Computed values

compound & system & method & transition-state energy relative to the adsorbed reactant [eV] & reverse reaction barrier with respect to separately adsorbed products [eV] & ΔΔE_TS (covered − clean, each vs. gas phase) [eV] \\
\hline
N$_{2}$H$_{4}$* → 2 NH$_{2}$* step on Ir(211) bearing an adlayer of 1.8 CH$_{2}$CHCH$_{2}$/nm² & 1.09 nm² cell & RPBE//rev-vdW-DF2 & 0.19 & 2.81 & 0.68 \\